formula; symmetry; system; theory; result; experiment
Li4Cl3Br; C2/m; +3% biaxial strain in the (001) plane, other dimensions held; PBEsol+D3(BJ); calculated E_gap 5.2 eV; -
cubic SrTiO3; Pm-3m; -1% uniaxial strain along [110]; PBEsol; "ρ 5.198 g/cc; average distance from each atom to its closest neighbor 2.098 Å; minimum distance from O to its nearest neighbors 1.938 Å; longest O–X distance (X = first-shell neighbor) 1.950 Å; mean ε_trans 0.249 %"; unstrained SrTiO3 (Pm-3m): density 5.117 g/cm³ (single crystal)
LaRh3B; Pm-3m; -; MACE-MPA-0 (machine-learned potential); lowest optical phonon frequency at Γ (imaginary shown as negative) 102.7 cm⁻¹; -
C2GeSi3; I-4m2, no. 119; (001)-plane biaxial strain: -4.5%; PBEsol; strain perpendicular to the (001) plane 4.665 %; -